Calculated properties

crystal & system & functional & result \\
\hline
[Hf(C$_2$O$_4$)$_2$(H$_2$O)$_4$] in water & square antiprismatic, singlet, ligand bound by 4 carboxyl O; ligand, in any protonation state: oxalate & ωB97M-V/SMD//B3LYP-D4 with no outer waters & orbital energy of the HOMO -10.092 eV; E(LUMO) (may correspond to a diffuse state) 0.465 eV; solvation energy ΔE$_{solv}$ in implicit solvent -468.7 kJ mol⁻¹; dipole magnitude 35.28 D \\
gaseous Zn(OMe)2 & name: dimethoxozinc & ωB97X-D3(BJ) & zero-point energy 2.261 eV \\